First-principles data

1. bcc Mo Σ33 (33.6°) asymmetric grain boundary (2̄ 1̄3 5)/(3̄ 3̄ 2) with an O interstitial, site 18 of 90, sorted from most to least stable with an ML potential, 0.72 solute atoms nm⁻²: RPBE (remark: not checked against measurements) segregation energy from its most stable site in bulk Mo (negative if bound) -1.85 eV